Computed values

CaZn3F8 (Cm)
functional: r2SCAN with spin–orbit coupling
r2SCAN gap with the coupling: 4.63 eV

Rb3LuSi2O7 (P6_3/mmc)
functional: r2SCAN meta-GGA
volume: 16 Å³/atom

K2LaAtO6 (Fm-3m)
functional: r2SCAN with spin–orbit coupling
valence spin splitting: 0.00 meV
valence spin splitting coefficient α: 0.00 eV Å
conduction spin splitting: 0.00 meV
conduction spin splitting coefficient α: 0.00 eV Å

BaHoFe4O7 (P1)
functional: r2SCAN+U
effective density of valence states at 300 K: 8.4e+19 per cm³
distance to the next valence band of its spin: 0.27 eV
distance to the valence top of the other spin: 0.23 eV

Pb2MnAlO2(BO3)2 (P2_1/c)
functional: HSE06 hybrid DFT
theoretical band gap: 3.0 eV

TiV5Mn4 (P4/mmm)
functional: r2SCAN meta-GGA
mean Bader basin volume (Ti): 12.7 Å³
mean Bader basin volume (V): 12.8 Å³
mean Bader basin volume (Mn): 15.2 Å³

Rb2K2Sb2O5 (Cm)
functional: r2SCAN meta-GGA
electrons per atom (filled shells, Rb 4p): 6.0
band centre from the valence band top (filled shells, Rb 4p): -9.88 eV
electrons per atom (filled shells, K 3p): 6.0
band centre from the valence band top (filled shells, K 3p): -12.54 eV
electrons per atom (filled shells, Sb 5s): 1.3
band centre from the valence band top (filled shells, Sb 5s): -6.21 eV

KLiNp2Te4 (Cmcm), Np-237 Moessbauer spectrometry
functional: r2SCAN+rVV10
isomer shift against NpAl2 (Np): 25 mm/s

Ba2RhInN (P4/mmm)
functional: r2SCAN+rVV10
remark: elastically unstable
density: 6.37 g/cm³

BaIr (P6_3/mmc)
functional: r2SCAN+rVV10
nearest neighbours (Ir–Ir): 2.52 Å
nearest neighbours (Ba–Ir): 3.30 Å

ZrTi5Mn4 (P4/mmm)
functional: r2SCAN meta-GGA
density: 6.11 g/cm³

Rh2CuZn (P4/mmm)
functional: r2SCAN meta-GGA
reflectance (450 nm): 55 %
reflectance (550 nm): 54 %
reflectance (633 nm): 57 %
reflectance (650 nm): 59 %